Calculated properties

1. MoSiSb (I4mm): PBEsol Debye temperature from elastic constants 422.2 K
2. Ti3Ge4Si2 (C222): PBEsol Debye temperature from elastic constants 560.9 K
3. wurtzite MgSe (P63mc): PET-OMAD-S (machine-learned potential) Debye temperature from elastic constants 210.1 K
4. YInV2O8 (I-4): PBEsol Debye temperature from elastic constants 453.3 K
5. B4AlSb3As2 (Imm2): SevenNet-0 (machine-learned potential) Debye temperature from elastic constants 334.5 K
6. lanthanum zirconium oxide (C2/m): r²SCAN Debye temperature from elastic constants 283.7 K
7. AgBiF4 (I41/amd): PBEsol Debye temperature from elastic constants 234.6 K
8. ScNi4Al (Cmmm): HSE06 Debye temperature from elastic constants 475.0 K
9. Sc2GaP (Cmcm): HSE06 Debye temperature from elastic constants 452.6 K
10. TaB3 (C2/m): PBEsol Debye temperature from elastic constants 712.1 K
11. Ba4NaCuO6 (C2/m): MACE-MPA-0 (machine-learned potential) Debye temperature from elastic constants 302.3 K
12. BaZnGa (P-6m2): HSE06 Debye temperature from elastic constants 163.5 K
13. BeCdPo2 (Pmn21): PBEsol Debye temperature from elastic constants 168.2 K
14. ordered Cs0.5Na0.5H (R3m): PBEsol+D4 Debye temperature from elastic constants 191.8 K
15. NaLiAl2Se4 (I-4): PBEsol Debye temperature from elastic constants 214.3 K
16. TiZn2Si (P4/mmm): HSE06 Debye temperature from elastic constants 497.9 K
17. GaAsSSe3 (P1): PBEsol Debye temperature from elastic constants 184.6 K
18. Lu10PN (P2/m): PBEsol Debye temperature from elastic constants 208.0 K
19. chromium diarsenide (Pnnm): r²SCAN (remark: not the ground state; doubtful: it relaxed to a cell whose proportions differ from the given one's by over 8%) Debye temperature from elastic constants 388.6 K
20. MoRuSi (I4mm): PBEsol Debye temperature from elastic constants 517.1 K
21. Ag2FeSiS4 (Fmm2): MACE-MPA-0 (machine-learned potential) Debye temperature from elastic constants 231.4 K
22. YNi2Al (P4/mmm): PBEsol Debye temperature from elastic constants 339.9 K
23. ordered Mg0.75Hg0.25O (P3m1): PBEsol (remark: doubtful: two programs disagree under PBEsol) Debye temperature from elastic constants 331.0 K
24. thallium lead triiodide (R-3): r²SCAN Debye temperature from elastic constants 67.37 K